compound & space group & case & method & remark & result \\
\hline
amorphous SiO2 with 4.1 OH per nm² & - & band of the Si-O stretch of O bonded to Hf and Si (mixed with the motion of the slab's own bonds; one mode per cell) at the reacting site after the step O-H* + HfCl4 → O-HfCl3* + HCl, 1.5 nm² cell & DFT-PBEsol & not checked against measurements; one small patch, and a learned potential made the glass; the product may have lower forms & infrared intensity per cell for polarization perpendicular to the surface 270 km/mol \\
gas-phase dissociation MnCp(C2H4)(CO)2 → MnCp(CO)2 + C2H4 & - & - & B2GP-PLYP-D3(BJ)//ωB97X-D3(BJ) & not checked against measurements; the double hybrid and the other functionals disagree; a ground state's spin is unsure; spin-contaminated & bond cleavage energy at 0 K 2.33 eV \\
BN & - & recoiling N atom, hexagonal BN structure, bonded to 3 B, 192-atom cell at 0 K, at r2SCAN+rVV10's lattice, kicked along [0.76 -1 0.24 -0.22], 24° from pointing at a bonded neighbour, on a line that passes 0.6 Å from the B atom 1.3 Å ahead, one trajectory after a recoil of 32.6 eV & DFT-r2SCAN & not checked against measurements & trajectory's peak potential energy above that of the defect-free crystal 22.77 eV \\
an interstitial O2 molecule in amorphous Ga-Zn oxide (Ga:Zn = 1:1) & - & - & HISS & a learned potential made the glass; not checked against measurements; it may sooner change its charge at most sites; a lower hop is often missed; one hop doesn't show how mobile it is & spread (1σ) over sites adjacent to voids in the lowest barrier for an elementary O2 diffusion step at charge 0 0.59 eV \\
thermal ALD of Cu on Cu(111) from Cu(P(CH3)3)(acac), then CH3CH2OH & - & doses: 10 Pa for 2 s then 100 Pa for 10 s, with 5 s purges, acac: acetylacetonate & a mean-field microkinetic model on optB88-vdW//rev-vdW-DF2 (worse than guessing on published processes) & this model missed its lab check; the model has no sink for the precursor's carbon, so any that stays limits growth; no growth of Cu, with solid C favoured; that may be false, as this functional puts deposition too far uphill; not yet steady; a gap in growth may be false, as a full layer can jam in the model & net Cu growth per cycle at 300 °C 0.058 atoms/nm² \\
SiHI2 adsorbed on Ru/Si-terminated CsCl-type RuSi(110) precovered with 6.2 CO per nm² & - & 0.97 nm² cell & rev-vdW-DF2 & - & nearest surface Ru distance from adsorbate I 2.88 Å; nearest surface Ru distance from adsorbate Si 2.38 Å; longest intra-adsorbate I-Si bond length 2.58 Å; intramolecular Si–H bond length of the adsorbed species 1.50 Å \\
NiSi & Pnma, orthorhombic & V_Ni–C complex, C next to 4 Si and 1 Ni, including the vacancy's formation, C taken from diamond, removed Ni referred to the pure element & RPBE on rescaled r²SCAN geometries & not checked against measurements & heat of solution without zero-point correction 3.23 eV \\
fluorite CaF2 & - & migration of the K interstitial, path: the lowest for long-range travel, charge +1 & DFT-r2SCAN & it may have changed its form; not checked against measurements & E_m at +2% biaxial (001) in-plane strain, most favourable orientation 2.057 eV \\
non-crystalline In–Ga–Zn oxide with [In]:[Ga]:[Zn] = 3:1:2 & - & O atom (bonded to 2 In and 2 Ga; 3.92 Å from the defect) at an O vacancy holding two H (charge +2; as one H on metal and a hydroxyl; the missing O was bonded to 4 In; nearest metals In at 2.1 Å, In at 2.3 Å, In at 2.3 Å, In at 2.6 Å and Ga at 3.5 Å) & DFT-r2SCAN & not checked against measurements; a learned potential made the glass; without the cell's charged background, about 0.2 eV higher per unit of positive charge; with the core hole its sign may differ & initial-state ΔBE(O 1s) vs. the O mean in the defect-free film 0.21 eV; initial-state O 1s core-level binding energy shift relative to the same atom in the defect-free structure 0.10 eV \\
single Pd-for-Si substitution in the top atomic plane of the Si/Ti-terminated C54-TiSi2(131) slab & - & axes a < b < c & r²SCAN+rVV10 on rescaled rev-vdW-DF2 geometries & the same calculation in rev-vdW-DF2 missed its lab check on pure metals & E_f(Pd_Si) with respect to solid Pd and Si 0.42 eV; energy change on moving the impurity to this site from an equivalent site 4.6 Å below the surface -0.84 eV \\
TiB2 & P6/mmm & V migration by the vacancy mechanism, on Ti's site, paired with a vacancy of Ti, rich limits set by the pure elements or spontaneous vacancies, ignoring other compounds & RPBE on r²SCAN geometries & the same calculation in r2SCAN missed its lab check; may not be converged with the cell's size; diffusion in real samples may be far faster & Q with thermal equilibrium vacancies (Ti-rich limit) 10.55 eV; Q with thermal equilibrium vacancies (B-rich limit) 7.45 eV \\
non-crystalline In–Ga–Zn oxide with [In]:[Ga]:[Zn] = 1:4:1 & - & Zn atom (neighbours O at 2.00, 2.02, 2.04 and 2.17 Å; H at 1.67 Å; nearest metal Ga at 2.89 Å; 1.67 Å from the defect) at interstitial H (charge -1; as H on metal; nearest metals Zn at 1.7 Å, In at 1.8 Å, Ga at 2.8 Å, Ga at 2.9 Å and Ga at 3.4 Å) & HSE06 on r²SCAN geometries & such values missed their lab check; a learned potential made the glass; usually not the lowest form at this charge; the sign means little, as η is near 1 & ⁶⁷Zn quadrupolar coupling constant C_Q 15.5 MHz; asymmetry parameter η of the electric field gradient tensor 1 \\
Nb2O5 (amorphous) & - & reaction Nb-O + NH3 → Nb-NH2 + H-O of one molecule with one Nb-O bond, at one 2.01 Å bond picked as typical, with the attacked Nb bonded to 5 O, and the leaving O to 3 Nb at angles of 105° and 124° to the bond & PBE0-D3(BJ) on r²SCAN+rVV10 geometries & the same calculation in r2SCAN+rVV10 missed its lab check on reaction energies; a learned potential made the glass; other bonds change too; the search is unsure in glasses with a metal & net reaction energy E_rxn (reference: molecule in vacuum and empty glass matrix, negative values favorable) 0.54 eV \\
HfSiO4 & I4_1/amd, tetragonal & Al incorporated on the Si sublattice adjacent to a Si-on-Hf antisite, charge 0, spin 1/2, about C1 symmetry, nucleus: Si with 6 O at 1.78 to 1.93 Å and 1 Si at 2.62 Å, part of the defect, 1.78 Å from the atom with the most spin & PBEsol on HSE06 geometries & a lower, rearranged state exists & spin-up minus spin-down electron count in the atom's Voronoi cell -0.005 electrons \\
aqueous-phase Si–N bond scission by HF + H3O⁺ in the SiCN model cluster SiF3-N(CH3)SiH3 & - & 3 further explicit waters, etchant at 1 mol/L, its parts already together, an alternative to the lowest path found, associative path & PBE0-D3(BJ)/SMD//B3LYP-D4 & this method missed its lab check; rough, as a constrained structure stands in for a saddle; ωB97M-V's Si-N barriers are far below those from measured etch rates & Gibbs free energy barrier at 25 °C (largest rise from the reactants or any preceding minimum) 56.1 kJ mol⁻¹ \\
cuprite Cu2O & - & migration of the K interstitial, path: the lowest for long-range travel, charge +1 & DFT-r2SCAN & not checked against measurements & migration energy barrier 0.31 eV \\
gaseous Hf(iPr)(OMe)3 & - & name: isopropyltrimethoxohafnium & G0W0@ωB97X-D3(BJ)//ωB97X-D3(BJ) & not checked against measurements & E_B of occupied level 1 (numbered from the HOMO, degenerate levels grouped) 8.3 eV; E_B of occupied level 2 (numbered from the HOMO, degenerate levels grouped) 10.2 eV; E_B of occupied level 3 (numbered from the HOMO, degenerate levels grouped) 10.6 eV; E_B of occupied level 4 (numbered from the HOMO, degenerate levels grouped) 11.0 eV; E_B of occupied level 5 (numbered from the HOMO, degenerate levels grouped) 11.6 eV; E_B of occupied level 6 (numbered from the HOMO, degenerate levels grouped) 11.6 eV \\
Si dangling bond plus H, back-bonded to two Si and one O, near the interface of an Al2O3/SiO2 stack on Si(001) & - & 0.6 Å into the Si from interface 1, the upper (001) face of Si against SiO2 & DFT-r2SCAN & one site in one model; this method missed its lab check & Si–H separation at charge state 0 1.485 Å; ω_e of the Si-H stretch, charge state 0 2201 cm-1; anharmonic Si–H stretch-mode frequency at charge state 0 2133 cm-1; Si-D stretch frequency in the harmonic approximation, charge state 0 1583 cm-1; anharmonic Si-deuterium stretching vibrational frequency in the 0 charge state 1548 cm-1 \\
sinoite (Si2N2O) & - & C incorporated on the N sublattice adjacent to a N-on-O antisite, in its lowest form at each charge & DFT-HSE06 & not checked against measurements & Ω_rel at q = 0 -0.2 Å³; slope of the defect formation energy versus biaxial strain in the (001) plane (tensile positive) for charge state 0 91 meV/%; strain derivative of the defect formation energy under uniaxial tension along [100], charge state 0 111 meV/% \\
Zn4SeS3 & P-43m & interstitial Mg, an ordered alloy & DFT-r2SCAN & - & QTAIM charge of the Mg atom with the defect in the +2 charge state 1.69 e \\
A-type La2O3 & - & O vacancy adjacent to a H interstitial defect, charge -3, spin 1, on the O site with 4 La at a mean 2.39 Å, about C3v symmetry, nucleus: La with 6 O at 2.41 to 2.87 Å, 3.71 Å from the atom with the most spin & DFT-HSE06 & hardly checked against measurements for such a metal; not fully relaxed; the orbital term is left out, and may be large; the isotropic part lacks core polarization & isotropic part of the ¹³⁹La hyperfine tensor -88.2 MHz; anisotropic ¹³⁹La hyperfine coupling constant b (A∥ = a + 2b) 1.88 MHz \\
diamond-cubic Ge & - & substitutional Au dopant, at the measured lattice, charge 0, spin 1/2, about Cs symmetry, nucleus: Ge with 3 Ge at 2.41 to 2.47 Å and 1 Au at 2.48 Å, 3.89 Å from the atom with the most spin & r²SCAN on HSE06 geometries & sensitive to the k-mesh & spin-up minus spin-down electron count in the atom's Voronoi cell -0.001 electrons \\
gaseous RhCl2(NH2) & - & name: amidodichlororhodium & binary-encounter-Bethe (BEB) theory on G0W0 levels//ωB97X-D3(BJ) & not checked against measurements; a ground state's spin is unsure & total electron-impact ionization cross section at 10 eV 0.151 Å²; total electron-impact ionization cross section at 12 eV 0.851 Å²; total electron-impact ionization cross section at 15 eV 3.10 Å²; total electron-impact ionization cross section at 20 eV 6.67 Å²; total electron-impact ionization cross section at 30 eV 11.4 Å²; total electron-impact ionization cross section at 50 eV 15.1 Å² \\
non-crystalline In–Ga–Zn oxide with [In]:[Ga]:[Zn] = 2:3:1 & - & O atom (bonded to 3 In and 1 Zn; 2.78 Å from the defect) at an O vacancy (charge +2; the missing O was bonded to 2 In, 1 Ga and 1 Zn; nearest metals In at 2.3 Å, In at 2.6 Å, Zn at 2.7 Å, Ga at 2.7 Å and In at 3.4 Å) & HSE06 on r²SCAN geometries & such values missed their lab check; a learned potential made the glass & C_Q (e²qQ/h) of ¹⁷O -4.78 MHz \\
CHCH(CH)O_ads on iridium (100) & - & - & rev-vdW-DF2 & - & nearest surface Ir distance from adsorbate C 2.01 Å; nearest surface Ir distance from adsorbate O 1.96 Å; longest intra-adsorbate C-H bond length 1.11 Å; C-C bond length of the adsorbed species 1.53 Å; intramolecular C–O bond length of the adsorbed species 1.40 Å \\
cubic Y2O3 & Ia-3, cubic & Si incorporated on the Y sublattice adjacent to Si incorporated on the Y sublattice, charge +2, C1 symmetry, local vibrational mode: the 3rd highest of 8 & DFT-r2SCAN & its lab check passed, but had no case like this & ν_harm 792 cm-1; harmonic frequency with ³⁰Si replacing ²⁸Si at both Si sites of the defect 784 cm-1 \\
OH-terminated m-ZrO2(-111) (4.5 bridging OH nm⁻²) & - & S atom (in OS; bonded to O, and to 2 O of the surface) of reacted SOCl2 (split into OS (on O and Zr), HCl (with H from the slab, on Zr) and Cl (on Zr)), coverage 0.75 per nm² & HSE06 ΔSCF on r²SCAN+rVV10 geometries & not checked against measurements; other products may be lower & S 2p3/2 core-level shift relative to S bonded to O and 2 Cl in gas-phase SOCl2 -2.10 eV \\
CH3NCCH2 on η2-CuAl(001), Al/Cu termination, axes chosen so that b < c < a & - & - & optB88-vdW//rev-vdW-DF2 & the same calculation in rev-vdW-DF2 missed its lab check & adsorption energy ΔE_ads (exothermic negative) -2.91 eV; formation energy (gas-phase references: CH4, NH3, H2) 2.12 eV \\
reaction Ni(CH2CHCH2)2* → Ni(CH2CHCH2)* + CH2CHCH2* on Ni-terminated δ-Ni2Si(100) (axes b < a < c) precovered with 2.9 CH2CHCH2 per nm² & - & 1.05 nm² cell & harmonic transition-state theory on RPBE//rev-vdW-DF2 & the saddle has no imaginary mode on a rigid slab; may be too fast, as any rise to the separated fragments isn't counted & log10 of the probability of reaction per impinging gas molecule at 300 °C, provided the layer does not block it -26.0 \\
H-terminated Si(110) except at the reaction site & - & reaction Si3H8(g) → SiH(SiH3)2* + H* (dissociative adsorption) at two top atoms that face each other across a trough (bare Si and bare Si), 1.25 nm² cell & r²SCAN+rVV10 & the saddle may be that of another motion & TS distance between the two Si atoms that become bonded 3.48 Å; d(H–Si) at the TS (bond formed) 1.71 Å; transition-state interatomic distance of the Si–H bond broken in the reaction 1.63 Å; minimum possible magnitude of the imaginary frequency at the saddle point 49 cm-1 \\
Mo substituting for Co at the coincidence interface of Si-terminated CoSi2(111) with N-terminated WC-type TaN(0001) & - & one solute atom per 0.86 nm², matched at 7:12 surface cells, rotated by 10.9°, TaN strained by -2.2% and -2.2% & RPBE & the same calculation in r2SCAN missed its lab check; an idealized interface, with no sites tried inside the TaN; a lower structure may exist; the clean interface may be only metastable; the conductor would break within itself first; the fracture surfaces are metastable & Δ(2γ_int) per solute atom in the Rice-Wang model, solute on the TaN fracture surface (negative = embrittling) 0.52 eV \\
initially clean W(110) surface with Cl at a coverage of 7.1 × 10¹⁴ cm⁻² & - & recoil ejection of W from the surface, kick along the outward normal to the W atom, which has 10 W-W and 2 W-Cl bonds to the surface and lies 1.93 Å below the highest atom, 0.85 nm² cell at 0 K & r²SCAN molecular dynamics & this method missed its lab check on differences between elements' cohesive energies; the free atom's calculated spin isn't the real one's; it probably has to squeeze past another atom & threshold recoil energy at which the W leaves as WCl 12.8 eV \\